First-principles data

We ran PBEsol on the band of the antisymmetric C-H stretch of CH3 bonded to C (mixed with the antisymmetric C-H stretch of CH3 bonded to N; 3 modes per cell) at the reacting site before the step (O)2Hf(NEtMe)2* + H2O → (O)2Hf(NEtMe)(OH)* + HNEtMe (earlier: Hf(NEtMe)4 binds at O-H and loses NEtMe as HNEtMe, then the grafted group loses NEtMe as HNEtMe to another O-H) on a-SiO₂ (4.1 OH/nm²) (1.5 nm² cell) (remark: such values missed their lab check in r2SCAN+rVV10; one small patch, and a learned potential made the glass) and found that its intensity-weighted band center in the harmonic approximation is 3038 cm⁻¹.